First-principles data

gaseous AuBr2⁺, singlet, rearranged, cation of: gold dibromide | ωB97X-D3(BJ) (remark: a ground state's spin is unsure; the ion may have a lower form) | mode 1 harmonic frequency (3 modes sorted low to high): 61 cm-1 | mode 2 harmonic frequency (3 modes sorted low to high): 200 cm-1 | mode 3 harmonic frequency (3 modes sorted low to high): 334 cm-1
gaseous Nb(NtBu)(OH)2, name: (tert-butylimido)dihydroxoniobium | ωB97X-D3(BJ) | r(Nb-N): 1.747 Å | center-to-ligand Nb-O separation: 1.918 Å | θ_N-Nb-O: 116 degrees | angle O-Nb-O: 125 degrees
breakdown of CH3C(C)CHC(C)CH3* into CH3C(C)CH* and CH3CC* on an Ru(0001) surface carrying a preadsorbed N layer of 3.9 atoms per nm², cell cross-section 1.02 nm^2 | rev-vdW-DF2 (remark: this method missed its lab check on clean surfaces' barriers; the layer rearranges into a higher form than its reference, and a lower one may exist; the search may have missed a lower arrangement of the layer) | transition-state energy relative to the adsorbed reactant: 1.49 eV | reverse reaction barrier with respect to separately adsorbed products: 0.69 eV | transition-state destabilisation relative to the clean surface, both energies referenced to the gas (positive = less stable): 1.00 eV
Ge cluster model GeH(GeH3)(OH)-GeH3 undergoing Ge-Ge oxidation by HO2⁻ in water, etchant conc. 1 M, single-step oxidation, 3 added explicit H₂O | ωB97M-V/SMD//B3LYP-D4 (remark: this method missed its lab check) | electronic energy of the pre-reaction complex with respect to the separated reactants: -41.3 kJ mol⁻¹ | electronic energy of the transition state relative to the separated reactants (2 Ge-O bonds form, Ge-Ge breaks, O-O breaks and H transfer): 22.2 kJ/mol | electronic energy of the product complex relative to the isolated reactants: -409.5 kJ mol⁻¹